{"formula": "yttrium orthoaluminate", "sg": "R32", "case": "uniaxial ε_[0001] = -3%, ε⊥ = 0", "xc": "DFT-PBEsol", "total energy per atom referenced to zero strain [meV atom⁻¹]": 7.802, "uniaxial stress (+ tensile, − compressive) [GPa]": -7.075}
{"formula": "Ag2AlGaTe4", "sg": "I-4", "xc": "DFT-PBEsol", "c33 [GPa]": 60.89, "c44 [GPa]": 20.97}